First-principles data

Within HSE06, the (100) facet of tetragonal Mg$_5$In$_2$Ga [I4/mmm, tetragonal] (4.5 Å film) (remark: doubtful: it includes the strain energy of another functional's geometry) is found to have a γ$_{surf}$ of 0.6 J m⁻².
The (001) facet of monoclinic MgGaAs [C2, monoclinic] (7.5 Å film) was studied in rVV10, where its γ$_{surf}$ equals 0.4 J m⁻².
Within optB88-vdW, the (11-20) facet of rhombohedral Ni$_2$CuAl$_4$ [R-3m, rhombohedral] (6.1 Å film) (remark: doubtful: it includes the strain energy of another functional's geometry) is found to have a γ$_{surf}$ of 1.6 J m⁻².
The (100) facet of monoclinic RuCo$_2$Ni$_3$Al$_6$ [P2/m, monoclinic] (18.1 Å film) was studied in BLYP (remark: doubtful: it includes the strain energy of another functional's geometry), where its γ$_{surf}$ equals 1.3 J m⁻².